Computed values

Calculations on hcp Ru (P63/mmc) (+1.5% uniaxial strain along [11-20]) with HSEsol yield a density of states within about 0.2 eV of the Fermi level of 0.604 states/eV per atom and a mean Fermi velocity of 8.915 10⁵ m/s.

Calculations on NaAc2FeS6 (No. 225) with HSE06 yield a net moment of 0.30 μB per atom.